Simulation summary

BaSrSi in F-43m by r2SCAN → nearest-neighbour bond length d(Ba–Si) 3.39 Å, nearest-neighbour bond length d(Sr–Si) 3.39 Å
SrLa2As2 in P4/mbm by r2SCAN+rVV10 → nearest-neighbour bond length d(La–As) 3.11 Å, nearest-neighbour bond length d(Sr–As) 3.15 Å
CaLa4Zn5 in P4/mmm by r2SCAN → nearest-neighbour bond length d(Ca–Zn) 3.22 Å, nearest-neighbour bond length d(La–Zn) 3.23 Å
YPt2GaGe in P4/nmm by r2SCAN → nearest-neighbour bond length d(Pt–Ga) 2.44 Å, nearest-neighbour bond length d(Pt–Ge) 2.51 Å, nearest-neighbour bond length d(Y–Pt) 3.20 Å
Ra4Ni3CoS8 in Amm2 by r2SCAN → nearest-neighbour bond length d(Co–S) 2.29 Å, nearest-neighbour bond length d(Ni–S) 2.32 Å, nearest-neighbour bond length d(Ra–S) 3.23 Å
Na3Cr3NbS8 in R-3m by r2SCAN → nearest-neighbour bond length d(Cr–S) 2.42 Å, nearest-neighbour bond length d(Nb–S) 2.50 Å, nearest-neighbour bond length d(Na–S) 2.83 Å
PbNpBr6 in R-3 by r2SCAN+rVV10 → nearest-neighbour bond length d(Np–Br) 2.76 Å, nearest-neighbour bond length d(Pb–Br) 3.02 Å
Y6Ag2In in Immm by r2SCAN → dNN(Ag–Ag) 2.71 Å, nearest-neighbour bond length d(Y–Ag) 2.88 Å, nearest-neighbour bond length d(Y–In) 3.18 Å
PbYInBr6 in P-31c by r2SCAN+rVV10 → nearest-neighbour bond length d(Y–Br) 2.80 Å, nearest-neighbour bond length d(Pb–Br) 3.02 Å, nearest-neighbour bond length d(In–Br) 3.24 Å
BaSrPtAg in F-43m by r2SCAN → nearest-neighbour bond length d(Ba–Ag) 3.33 Å, nearest-neighbour bond length d(Ba–Pt) 3.33 Å, nearest-neighbour bond length d(Sr–Pt) 3.33 Å
Y3Fe4GaO12 in I-42d by r2SCAN+U → nearest-neighbour bond length d(Ga–O) 1.85 Å, nearest-neighbour bond length d(Fe–O) 1.87 Å, nearest-neighbour bond length d(Y–O) 2.35 Å
Sr2Cu3Ga4Al in P-4m2 by r2SCAN → nearest-neighbour bond length d(Cu–Ga) 2.51 Å, nearest-neighbour bond length d(Ga–Al) 2.57 Å, nearest-neighbour bond length d(Sr–Ga) 3.25 Å